Simulation summary

Crystal  Theory  Remark  Hole barrier from the lower sheet into the upper [eV]
1L-YOI/1L-SnSe2  r2SCAN+rVV10 with HSE06 band edges  this method failed a lab check: barrier for holes  0.364
1L-SnS2/1L-MoO3  r2SCAN+rVV10 with HSE06 band edges  this method failed a lab check: barrier for holes  -2.05
1L-PdS2/1L-WSe2  r2SCAN+rVV10 with HSE06 band edges  this method failed a lab check: barrier for holes  0.955
1L-PbI2/1L-PtSeTe  r2SCAN+rVV10 with HSE06 band edges  this method failed a lab check: barrier for holes  1.97